{"compound": "freestanding (111)-oriented ZrO₂ thin film 5 cation layers thick, cut from the ferroelectric orthorhombic Pca2_1 phase", "system": "polar direction c, 3 O → 2 N exchanges at a density of 1 per 46 Å² on each side", "method": "r2SCAN+rVV10", "remark": "not checked against measurements", "mean N–cation separation for N bonded to 4 cations in the interior of the film [Å]": 2.17, "film-interior average Bader charge of nitrogen bonded to 4 cations [e]": -1.67}